DFT results

reaction SnHF(g) + e⁻ → SnH⁺(g) + F(g) + 2e⁻ by r2SCAN-D4//ωB97X-D3(BJ) (remark: not checked against measurements) => thermochemical reaction threshold ΔE(0 K) 12.41 eV
gas-phase dissociative ionization e⁻ + Hf(NHMe)4 → Hf(NHMe)3⁺ + NHMe + 2 e⁻ by ωB97M-V//ωB97X-D3(BJ) (remark: not checked against measurements) => thermochemical reaction threshold ΔE(0 K) 9.73 eV